Compound	System	Method	Remark	Result
V_O near the a-HfO2/a-Al2O3 interface	distance to interface 2 = 1.0 Å, in a-Al2O3, nearest neighbors 2 × Al, 1 × Hf	r2SCAN	one site in one model; a metastable level in HSE06; the same calculation in HSE06 missed its lab check	+1/0 CTL referenced to the VBM of amorphous HfO2 2.67 eV
interstitial H near the interface of amorphous HfO2 on amorphous SiO2	4.0 Å into the amorphous HfO2 from interface 2, bonded to 1 O at charge +1, bonded to 3 Hf at charge -1	HSE06	one site in one model; a metastable level; the H stays a proton, with its electrons on the stack's own atoms; not converged with the cell's size; its depth differs with its charge; this method missed its lab check	0/-1 CTL referenced to the VBM of amorphous HfO2 3.01 eV; E_c − E(0/-1), amorphous HfO2 2.54 eV; 0/-1 CTL referenced to the VBM of amorphous SiO2 3.55 eV; E_c − E(0/-1), amorphous SiO2 3.93 eV